Relaxed structures from a DFT study of Hf on Si's site near the interface of orthorhombic Hf0.5Zr0.5O2(100) on amorphous SiO2

They can include metastable forms and reference structures, such as a clean host or a free molecule. Learned potentials proposed many of the starting structures, and made any amorphous part.

A periodic cell (Hf26O174Si36Zr25, charge +1, net moment 1 μB), relaxed in r2SCAN:
261
Lattice="11.3069 0 0 0.0483 11.343 0 0 0 25.8547" pbc="T T T"
O 11.133 10.359 0.016
O 6.682 0.997 0.141
O 0.338 6.847 0.171
O 9.225 1.903 0.309
O 2.75 5.927 0.328
O 7.083 8.737 0.298
O 4.769 4.067 0.446
O 2.37 11.101 0.427
Hf 0.983 4.982 0.943
Zr 2.402 1.929 0.967
Zr 9.036 4.122 0.956
Zr 11.244 8.655 1.111
Zr 4.606 5.814 1.297
Hf 3.492 9.626 1.336
Zr 6.83 10.649 1.279
Hf 10.437 0.672 1.448
Hf 5.87 2.76 1.393
Hf 8.195 7.386 1.402
O 8.774 10.739 1.707
O 4.218 1.57 1.817
O 10.84 3.654 1.832
O 6.54 6.22 1.852
O 1.828 8.496 1.853
O 0.927 1.13 2.485
O 7.67 3.336 2.451
O 1.987 3.496 2.458
O 9.904 7.949 2.515
O 5.307 10.169 2.465
O 8.856 5.634 2.575
O 4.159 7.991 2.592
O 6.487 1.049 2.74
O 11.02 10.265 2.658
O 3.307 5.644 2.792
O 0.689 6.14 2.878
O 7.46 8.717 2.942
O 5.281 3.991 3.033
O 2.985 10.738 3.04
O 9.762 1.611 3.139
Zr 0.246 2.884 3.637
Zr 2.438 7.34 3.63
Zr 4.652 0.58 3.695
Zr 7.03 5.122 3.671
Zr 9.261 9.716 3.712
Hf 7.941 1.835 4.038
Hf 10.295 6.323 4.002
Hf 5.643 8.603 3.979
Hf 1.197 10.926 4.007
Hf 3.409 4.097 4.071
O 3.46 2.002 4.468
O 10.31 4.266 4.507
O 5.807 6.556 4.464
O 1.221 8.806 4.46
O 8.064 11.109 4.516
O 9.553 8.111 5.029
O 5.038 10.352 5.049
O 0.474 1.315 5.053
O 7.273 3.576 5.082
O 2.708 5.848 5.165
O 8.457 5.848 5.209
O 3.919 8.098 5.23
O 6.14 1.31 5.318
O 1.661 3.573 5.252
O 10.707 10.405 5.256
O 4.667 4.276 5.732
O 0.158 6.531 5.702
O 6.943 8.823 5.667
O 2.442 11.092 5.711
O 9.139 2.03 5.773
Zr 2.288 1.817 6.317
Zr 9.092 4.107 6.314
Zr 4.554 6.371 6.305
Zr 0.063 8.64 6.269
Zr 6.841 10.901 6.305
Hf 10.346 0.652 6.63
Hf 8.108 7.435 6.593
Hf 3.629 9.698 6.621
Hf 5.847 2.899 6.689
Hf 1.344 5.154 6.684
O 6.419 6.233 7.099
O 1.917 8.554 7.106
O 4.126 1.746 7.187
O 10.932 3.983 7.169
O 8.671 10.836 7.159
O 0.814 1.136 7.615
O 9.882 7.962 7.628
O 7.618 3.446 7.734
O 3.142 5.663 7.716
O 5.394 10.244 7.668
O 8.768 5.705 7.842
O 4.27 7.994 7.846
O 11.026 10.226 7.818
O 6.521 1.171 7.967
O 1.977 3.405 7.951
O 0.739 6.283 8.345
O 7.501 8.569 8.315
O 9.756 1.755 8.426
O 5.227 3.955 8.428
O 3.051 10.825 8.368
Zr 6.932 5.235 8.932
Zr 2.504 7.444 8.895
Zr 9.206 9.747 8.892
Zr 4.742 0.652 8.98
Zr 0.167 2.896 8.975
Hf 10.198 6.437 9.19
Hf 1.204 10.84 9.15
Hf 5.692 8.719 9.299
Hf 7.924 1.941 9.362
Hf 3.41 4.054 9.371
O 1.194 8.778 9.63
O 5.675 6.622 9.672
O 10.3 4.372 9.828
O 3.516 1.977 9.995
O 8.262 11.283 9.951
O 0.613 1.224 10.124
O 9.602 8.168 10.23
O 2.707 5.84 10.271
O 5.138 10.475 10.271
O 7.294 3.716 10.42
O 8.401 5.995 10.404
O 10.701 10.393 10.357
O 3.884 8.221 10.531
O 6.178 1.467 10.629
O 1.591 3.554 10.645
O 7.021 8.963 10.931
O 11.3 6.556 11.027
O 9.161 2.215 11.141
O 4.657 4.317 11.051
O 2.239 10.841 11.116
Zr 0.15 8.681 11.448
Zr 2.172 1.555 11.535
Zr 9.035 4.294 11.51
Zr 4.441 6.423 11.461
Hf 10.012 0.427 11.671
Zr 6.75 10.97 11.691
Hf 8.245 7.583 11.846
Hf 1.216 5.274 11.877
Hf 5.895 3.052 12.117
O 6.382 6.416 12.147
O 1.85 8.233 12.274
Hf 3.362 9.536 12.317
O 0.269 1.487 12.618
O 10.848 3.991 12.556
O 8.484 11.112 12.586
O 3.006 5.8 12.848
O 9.904 8.211 12.886
O 11.021 10.345 12.934
O 3.476 0.951 12.965
O 8.771 5.834 12.993
O 6.087 1.272 13.146
O 5.194 10.379 13.101
O 7.438 3.831 13.221
O 4.61 7.772 13.178
O 1.885 3.269 13.288
Si 0.272 2.864 13.445
O 7.295 8.322 13.532
O 4.519 3.41 13.568
Si 6.105 7.277 13.568
Si 4.804 0.49 13.797
O 0.798 5.857 13.798
Si 10.38 9.304 14.015
Si 7.795 5.176 14.139
O 2.719 9.866 14.18
Si 2.284 6.111 14.341
Si 3.159 3.497 14.397
O 6.477 6.052 14.608
O 0.34 8.714 14.81
O 11.051 2.606 14.9
O 9.266 9.674 15.12
O 2.889 4.87 15.194
O 2.575 7.431 15.19
Si 1.908 8.911 15.185
O 4.757 0.635 15.422
O 2.871 2.329 15.48
O 8.685 4.97 15.461
O 0.447 0.245 16.099
Si 11.12 1.714 16.249
Si 4.116 1.813 16.371
O 9.497 7.369 16.367
O 5.116 3.102 16.491
Si 9.243 8.965 16.592
O 9.578 1.513 16.684
Si 9.437 5.779 16.659
O 1.838 9.472 16.718
O 10.843 5.015 16.938
Si 0.613 10.399 17.222
O 0.611 2.626 17.318
O 7.554 3.041 17.33
O 7.811 9.244 17.341
O 10.498 9.61 17.418
Si 6.084 3.563 17.703
O 3.671 1.44 17.89
Si 8.77 2.179 17.912
Si 11.149 3.855 18.045
O 6.136 5.156 18.016
O 8.7 5.577 18.064
O 0.976 11.082 18.643
O 9.817 3.156 18.692
O 8.152 0.992 18.799
Si 7.094 8.967 18.794
Si 7.355 5.831 18.88
O 5.574 2.798 19.034
O 7.282 7.408 19.083
O 5.491 9.194 19.108
O 0.793 4.454 19.178
Si 4.264 1.906 19.347
O 1.359 7.015 19.805
O 7.847 9.92 19.861
Si 8.502 0.014 20.028
O 4.706 0.579 20.13
Si 0.382 10.901 20.133
O 10.121 11.144 20.131
O 7.483 5.097 20.304
Si 1.184 5.485 20.316
O 3.342 2.721 20.423
O 3.233 8.696 20.596
Si 4.848 8.886 20.585
O 0.689 9.41 20.637
Si 1.716 8.209 20.844
O 2.582 5.105 21.006
O 0.978 0.612 21.16
O 5.108 4.467 21.212
O 5.572 7.575 21.192
O 8.007 0.751 21.356
Si 3.611 3.967 21.466
O 0.043 5.523 21.482
Si 6.656 4.646 21.605
Si 4.71 0.229 21.711
O 5.185 10.025 21.696
O 7.3 3.261 22.113
O 3.271 0.407 22.376
Si 7.258 1.683 22.401
O 1.371 7.658 22.385
O 5.729 1.175 22.534
Si 1.717 0.744 22.572
O 6.695 5.808 22.746
Si 5.666 7.065 22.723
Si 0.393 6.343 22.823
O 3.475 3.705 23.072
O 1.442 2.223 23.163
O 4.171 6.692 23.186
O 10.346 6.706 23.628
O 6.195 8.258 23.717
O 1.237 11.014 23.695
O 8.066 1.469 23.791
O 1.43 5.638 23.823
Si 2.547 2.922 24.157
Hf 2.772 6.937 24.514
O 3.321 1.782 24.988
Si 10.119 6.461 25.232
Si 5.745 8.565 25.228
Si 7.854 1.897 25.299
Si 1.079 11.224 25.274
O 1.856 3.598 25.522
O 2.339 8.736 25.452
O 10.605 4.827 25.562
O 7.332 3.387 25.682
O 4.756 7.375 25.713
O 5.024 9.948 25.714
O 0.516 1.336 25.8
O 8.57 5.913 25.798
O 9.618 8.009 25.817

A periodic cell (Hf26O174Si36Zr25, charge +3, net moment 1 μB), relaxed in r2SCAN:
261
Lattice="11.3069 0 0 0.0483 11.343 0 0 0 25.8547" pbc="T T T"
O 11.188 10.381 0.022
O 6.723 1.198 0.148
O 4.738 7.795 0.134
O 2.708 6.048 0.201
O 9.296 2.026 0.302
O 10.935 5.411 0.278
O 7.173 8.837 0.308
O 2.443 11.117 0.293
O 4.829 4.244 0.422
Zr 2.356 1.893 1.006
Zr 9.168 4.234 1.009
Zr 11.336 8.671 1.086
Zr 4.587 5.973 1.246
Hf 3.602 9.579 1.223
Zr 6.84 10.806 1.217
Hf 5.906 2.894 1.346
Hf 10.435 0.705 1.432
Hf 1.33 5.01 1.364
Hf 8.222 7.399 1.354
O 4.238 1.653 1.716
O 8.788 10.8 1.683
O 6.543 6.257 1.8
O 1.913 8.518 1.767
O 10.959 3.628 1.861
O 7.705 3.404 2.441
O 5.361 10.156 2.404
O 0.929 1.126 2.465
O 9.943 7.974 2.479
O 2.031 3.406 2.563
O 3.119 5.606 2.608
O 8.863 5.683 2.592
O 11.043 10.28 2.635
O 6.473 1.115 2.717
O 4.184 7.976 2.661
O 0.683 6.288 2.89
O 5.276 4.079 3.023
O 7.522 8.652 2.992
O 3.02 10.78 2.953
O 9.766 1.628 3.141
Zr 4.645 0.591 3.634
Zr 0.191 2.865 3.699
Zr 7.038 5.166 3.655
Zr 2.463 7.427 3.657
Zr 9.277 9.739 3.672
Hf 7.932 1.866 4.027
Hf 10.264 6.402 4.024
Hf 5.7 8.629 3.971
Hf 1.236 10.931 3.968
Hf 3.457 4.113 4.064
O 3.523 2.038 4.461
O 10.332 4.33 4.509
O 5.796 6.569 4.458
O 1.258 8.85 4.455
O 8.071 11.126 4.493
O 0.508 1.298 5.039
O 9.566 8.148 5.034
O 5.072 10.385 5.003
O 7.288 3.616 5.067
O 2.758 5.865 5.087
O 8.465 5.894 5.222
O 10.727 10.419 5.24
O 6.175 1.341 5.312
O 1.684 3.584 5.262
O 3.936 8.132 5.25
O 9.179 2.066 5.746
O 4.683 4.295 5.736
O 0.198 6.576 5.686
O 6.941 8.833 5.709
O 2.496 11.121 5.668
Zr 2.315 1.83 6.309
Zr 9.098 4.133 6.314
Zr 4.572 6.392 6.298
Zr 0.07 8.674 6.271
Zr 6.853 10.929 6.287
Hf 10.359 0.66 6.612
Hf 8.113 7.457 6.616
Hf 3.648 9.728 6.601
Hf 5.86 2.913 6.678
Hf 1.352 5.167 6.656
O 6.429 6.264 7.109
O 1.924 8.601 7.111
O 4.147 1.761 7.189
O 10.941 4.01 7.165
O 8.682 10.842 7.157
O 0.827 1.148 7.58
O 9.889 7.982 7.634
O 5.403 10.258 7.641
O 7.628 3.454 7.724
O 3.133 5.694 7.676
O 4.276 8.013 7.85
O 11.04 10.244 7.81
O 1.991 3.417 7.947
O 8.772 5.717 7.853
O 6.541 1.176 7.961
O 0.742 6.287 8.333
O 9.767 1.751 8.423
O 5.232 3.975 8.421
O 7.507 8.589 8.409
O 3.072 10.843 8.367
Zr 6.925 5.232 8.931
Zr 2.493 7.458 8.884
Zr 9.239 9.77 8.886
Zr 4.763 0.661 8.972
Zr 0.187 2.893 8.961
Hf 1.227 10.828 9.145
Hf 10.22 6.428 9.185
Hf 5.649 8.714 9.271
Hf 7.935 1.937 9.353
Hf 3.413 4.053 9.367
O 1.168 8.763 9.635
O 5.681 6.632 9.678
O 10.321 4.362 9.844
O 3.551 1.989 10.012
O 8.267 11.263 9.988
O 0.67 1.226 10.076
O 9.592 8.167 10.232
O 5.216 10.473 10.243
O 2.696 5.844 10.25
O 7.307 3.709 10.404
O 8.419 5.963 10.405
O 10.711 10.396 10.366
O 3.873 8.241 10.514
O 6.186 1.482 10.615
O 1.604 3.546 10.651
O 4.667 4.349 11.033
O 11.282 6.553 11.046
O 9.153 2.197 11.147
O 7.007 8.923 11.097
O 2.222 10.822 11.107
Zr 4.399 6.443 11.436
Zr 2.177 1.542 11.525
Zr 9.046 4.253 11.513
Zr 0.154 8.683 11.471
Hf 9.977 0.396 11.691
Zr 6.738 11.025 11.718
Hf 8.318 7.504 11.792
Hf 1.194 5.247 11.881
Hf 5.868 3.064 12.093
O 6.365 6.43 12.145
O 1.848 8.239 12.287
Hf 3.317 9.586 12.403
O 0.27 1.451 12.548
O 10.831 3.946 12.584
O 8.456 11.133 12.636
O 2.994 5.78 12.835
O 9.878 8.19 12.897
O 3.439 0.819 12.971
O 8.768 5.829 13.011
O 10.977 10.321 12.972
O 6.05 1.273 13.119
O 5.215 10.354 13.119
O 7.365 3.872 13.22
O 4.569 7.795 13.166
O 1.861 3.202 13.308
Si 0.252 2.787 13.442
O 7.225 8.446 13.421
O 4.466 3.35 13.522
Si 6.053 7.302 13.516
Si 4.801 0.465 13.807
O 0.787 5.814 13.794
Si 7.768 5.19 14.146
Si 10.345 9.267 14.054
Si 2.273 6.062 14.34
O 2.677 9.833 14.259
Si 3.139 3.437 14.407
O 6.533 6.204 14.62
O 0.306 8.659 14.826
O 10.997 2.405 14.853
O 9.198 9.593 15.146
O 2.885 4.821 15.184
O 2.562 7.378 15.187
Si 1.867 8.842 15.24
O 4.789 0.595 15.422
O 2.898 2.271 15.492
O 8.577 4.915 15.494
O 0.45 0.103 16.195
Si 11.107 1.569 16.241
Si 4.147 1.76 16.385
O 9.4 7.304 16.353
O 5.145 3.049 16.514
Si 9.155 8.895 16.637
O 9.577 1.385 16.703
Si 9.378 5.718 16.671
O 10.787 4.932 16.828
O 1.779 9.318 16.794
O 0.623 2.55 17.221
Si 0.565 10.249 17.318
O 7.592 2.934 17.358
O 7.729 9.179 17.399
O 10.421 9.506 17.46
Si 6.129 3.471 17.735
O 3.711 1.337 17.888
Si 8.812 2.082 17.942
Si 11.161 3.786 17.927
O 6.184 5.057 18.067
O 8.73 5.543 18.124
O 9.875 3.092 18.657
O 0.935 10.834 18.777
O 8.259 0.906 18.874
Si 7.372 5.771 18.941
Si 7.006 8.906 18.866
O 5.628 2.673 19.047
O 0.871 4.44 18.963
O 7.209 7.343 19.127
O 5.402 9.124 19.223
Si 4.271 1.85 19.34
O 1.024 7.002 19.843
O 7.755 9.873 19.921
Si 8.555 11.257 20.114
O 4.651 0.579 20.237
Si 1.121 5.413 20.173
O 3.299 2.776 20.262
Si 0.372 10.783 20.29
O 10.097 10.903 20.297
O 7.532 5.078 20.385
O 3.146 8.355 20.624
Si 4.717 8.782 20.674
O 2.582 5.2 20.804
Si 1.609 8.035 20.945
O 0.772 9.388 21.011
O 0.95 0.659 21.142
O 5.08 4.544 21.057
Si 3.585 4.029 21.278
O 5.529 7.55 21.327
O 8.023 0.701 21.417
O 0.023 5.14 21.363
Si 6.592 4.613 21.605
Si 4.597 0.221 21.813
O 4.805 9.963 21.793
O 7.107 3.17 22.083
Si 7.221 1.613 22.439
O 1.299 7.243 22.444
O 3.219 0.705 22.482
Si 1.63 0.929 22.568
O 5.76 0.959 22.659
O 6.583 5.704 22.819
Si 0.341 5.842 22.758
Si 5.598 6.994 22.838
O 3.399 3.724 22.855
O 1.214 2.398 23.134
O 4.119 6.679 23.403
O 10.318 6.215 23.583
O 1.428 5.055 23.707
O 1.174 11.141 23.65
O 8.106 1.566 23.804
O 6.21 8.182 23.798
Si 2.21 3.421 23.957
Hf 2.457 7.039 24.392
O 3.158 2.245 24.887
O 2.989 8.873 25.098
Si 10.269 6.608 25.176
O 0.563 7.492 25.236
Si 5.83 8.76 25.23
Si 1.081 11.274 25.23
Si 7.919 2.061 25.293
O 5.253 10.23 25.636
O 7.421 3.547 25.701
O 1.853 3.623 25.667
O 8.701 5.908 25.74
O 0.529 1.367 25.796
O 9.668 8.026 25.824

A periodic cell (Hf26O174Si36Zr25, charge +4), relaxed in r2SCAN:
261
Lattice="11.3069 0 0 0.0483 11.343 0 0 0 25.8547" pbc="T T T"
O 11.14 10.363 0.017
O 0.394 6.855 0.104
O 6.691 1.045 0.153
O 9.242 1.927 0.323
O 2.738 5.95 0.304
O 7.085 8.741 0.322
O 2.441 11.127 0.407
O 4.756 4.116 0.516
Zr 2.377 1.927 1.001
Zr 9.042 4.114 0.981
Hf 1.009 5.006 0.999
Zr 11.342 8.665 1.084
Zr 4.583 5.913 1.289
Hf 3.49 9.533 1.254
Zr 6.823 10.686 1.265
Hf 10.451 0.662 1.428
Hf 5.874 2.764 1.398
Hf 8.213 7.39 1.407
O 8.779 10.734 1.709
O 4.211 1.579 1.813
O 10.857 3.635 1.84
O 6.54 6.216 1.836
O 1.847 8.453 1.962
O 0.938 1.123 2.482
O 7.677 3.325 2.462
O 1.997 3.479 2.47
O 9.956 7.941 2.496
O 5.326 10.125 2.457
O 8.857 5.633 2.582
O 4.186 7.952 2.627
O 11.053 10.255 2.648
O 6.477 1.039 2.742
O 3.302 5.621 2.773
O 0.692 6.108 2.874
O 7.499 8.66 2.986
O 2.997 10.701 3.005
O 9.772 1.59 3.145
O 5.296 3.957 3.073
Zr 0.235 2.866 3.647
Zr 4.632 0.541 3.666
Zr 7.034 5.114 3.669
Zr 2.46 7.34 3.666
Zr 9.285 9.707 3.684
Hf 7.946 1.815 4.036
Hf 10.3 6.326 3.994
Hf 5.669 8.591 3.986
Hf 1.225 10.904 3.998
Hf 3.423 4.072 4.067
O 3.469 1.977 4.479
O 10.32 4.263 4.518
O 5.811 6.538 4.476
O 1.249 8.807 4.51
O 8.07 11.086 4.523
O 9.566 8.105 5.031
O 0.495 1.292 5.058
O 7.289 3.566 5.086
O 5.051 10.339 5.065
O 2.729 5.816 5.163
O 8.467 5.842 5.214
O 6.15 1.298 5.325
O 1.668 3.552 5.261
O 3.925 8.083 5.257
O 10.714 10.394 5.259
O 4.676 4.256 5.742
O 0.18 6.528 5.697
O 6.94 8.808 5.705
O 2.471 11.08 5.713
O 9.157 2.02 5.776
Zr 2.301 1.799 6.31
Zr 9.105 4.098 6.304
Zr 4.571 6.348 6.302
Zr 0.064 8.634 6.265
Zr 6.85 10.893 6.291
Hf 10.361 0.639 6.618
Hf 8.126 7.419 6.582
Hf 3.646 9.686 6.631
Hf 5.868 2.887 6.677
Hf 1.35 5.135 6.666
O 6.437 6.224 7.108
O 4.138 1.746 7.228
O 10.94 3.978 7.19
O 1.91 8.584 7.16
O 8.677 10.833 7.175
O 0.823 1.122 7.622
O 9.881 7.958 7.642
O 7.633 3.439 7.736
O 3.14 5.652 7.706
O 5.417 10.236 7.73
O 11.031 10.207 7.84
O 8.796 5.694 7.856
O 4.271 7.982 7.867
O 6.531 1.162 7.968
O 1.986 3.391 7.96
O 0.743 6.297 8.338
O 7.512 8.548 8.347
O 9.773 1.752 8.44
O 5.249 3.966 8.427
O 3.071 10.836 8.373
Zr 6.947 5.231 8.917
Zr 2.488 7.419 8.874
Zr 9.204 9.742 8.874
Zr 4.749 0.655 8.969
Zr 0.176 2.897 8.971
Hf 1.221 10.85 9.133
Hf 10.215 6.439 9.196
Hf 7.935 1.934 9.338
Hf 3.431 4.046 9.347
Hf 5.707 8.7 9.286
O 5.691 6.644 9.678
O 1.26 8.789 9.757
O 10.393 4.42 9.898
O 3.559 1.974 10.029
O 8.26 11.264 9.974
O 0.621 1.221 10.142
O 2.726 5.815 10.248
O 9.632 8.171 10.254
O 7.311 3.702 10.406
O 8.425 5.983 10.402
O 10.701 10.395 10.375
O 5.017 10.452 10.415
O 6.2 1.438 10.611
O 1.624 3.517 10.645
O 3.845 8.21 10.553
O 7.005 8.982 10.941
O 4.684 4.323 11.047
O 2.26 10.875 11.049
O 9.167 2.206 11.138
O 0.136 6.668 11.06
Zr 0.083 8.752 11.445
Zr 2.184 1.564 11.531
Zr 9.027 4.283 11.524
Zr 4.457 6.397 11.457
Hf 10.041 0.457 11.684
Zr 6.844 10.991 11.699
Hf 1.191 5.211 11.836
Hf 8.208 7.556 11.828
Hf 3.686 9.734 11.999
Hf 5.912 3.035 12.074
O 6.387 6.395 12.146
O 10.849 3.951 12.537
O 0.283 1.45 12.646
O 1.982 8.608 12.645
O 8.535 11.128 12.634
O 2.951 5.842 12.789
O 9.843 8.218 12.846
O 3.495 0.698 12.931
O 8.769 5.816 12.993
O 11.015 10.3 12.968
O 6.118 1.255 13.119
O 4.619 7.778 13.146
O 7.424 3.823 13.209
O 5.292 10.331 13.18
O 1.88 3.208 13.291
Si 0.256 2.84 13.46
O 4.468 3.267 13.491
O 7.298 8.297 13.53
Si 6.096 7.263 13.572
O 2.309 9.559 13.748
Si 4.868 0.474 13.812
O 0.784 5.785 13.781
Si 10.271 9.279 14.016
Si 7.784 5.162 14.145
Si 2.271 6.029 14.311
Si 3.16 3.415 14.39
O 6.453 6.03 14.6
O 0.173 8.531 14.802
O 10.981 2.623 14.894
O 2.945 4.821 15.138
Si 1.716 8.728 15.141
O 9.201 9.685 15.137
O 2.53 7.357 15.177
O 4.777 0.625 15.424
O 2.864 2.263 15.477
O 8.663 4.969 15.468
O 0.395 0.278 16.055
Si 11.05 1.736 16.25
Si 4.119 1.795 16.392
O 9.435 7.377 16.374
O 5.08 3.113 16.489
O 1.845 9.557 16.502
Si 9.221 8.974 16.618
O 9.521 1.517 16.699
Si 9.397 5.787 16.673
O 10.809 5.04 16.945
Si 0.617 10.433 17.16
O 0.567 2.638 17.302
O 7.518 3.082 17.322
O 7.821 9.274 17.402
O 10.541 9.591 17.367
Si 6.047 3.591 17.71
O 3.675 1.403 17.898
Si 8.717 2.208 17.922
Si 11.118 3.869 18.044
O 6.095 5.182 18.041
O 8.656 5.604 18.079
O 1.065 11.035 18.584
O 9.78 3.183 18.687
O 8.078 1.038 18.817
Si 7.314 5.855 18.91
Si 7.102 9.006 18.861
O 5.543 2.809 19.031
O 0.795 4.456 19.15
O 7.268 7.435 19.13
O 5.5 9.233 19.169
Si 4.248 1.902 19.356
O 1.323 7.039 19.763
O 7.886 9.957 19.907
Si 8.533 0.066 20.02
O 10.169 11.257 19.975
Si 0.41 10.919 20.067
O 4.697 0.595 20.166
O 7.456 5.128 20.333
Si 1.182 5.505 20.271
O 3.299 2.734 20.395
O 3.186 8.736 20.579
Si 4.804 8.904 20.617
O 0.622 9.419 20.591
Si 1.669 8.233 20.807
O 2.598 5.159 20.945
O 1.048 0.588 21.117
O 5.096 4.441 21.217
O 5.488 7.571 21.232
O 8.124 0.792 21.383
Si 3.581 3.988 21.418
O 0.047 5.509 21.448
Si 6.635 4.648 21.629
Si 4.729 0.249 21.747
O 5.13 10.026 21.748
O 7.311 3.28 22.131
O 1.316 7.68 22.347
O 3.311 0.508 22.445
Si 7.315 1.698 22.406
O 5.8 1.155 22.54
Si 1.728 0.736 22.556
O 6.627 5.805 22.778
Si 0.364 6.354 22.775
Si 5.609 7.071 22.765
O 3.391 3.748 23.024
O 1.408 2.194 23.195
O 4.125 6.746 23.301
O 10.311 6.671 23.593
O 1.254 10.995 23.668
O 8.109 1.498 23.807
O 1.406 5.683 23.804
O 6.187 8.242 23.76
Si 2.504 2.969 24.124
Hf 2.656 7.08 24.54
O 3.393 1.919 25
Si 10.119 6.451 25.195
Si 5.744 8.654 25.237
Si 7.87 1.929 25.303
Si 1.127 11.162 25.255
O 2.18 8.847 25.409
O 1.826 3.602 25.518
O 10.633 4.851 25.613
O 7.34 3.416 25.701
O 5.094 10.078 25.695
O 0.568 1.294 25.788
O 8.589 5.904 25.795
O 4.616 7.623 25.832
O 9.667 7.982 25.825
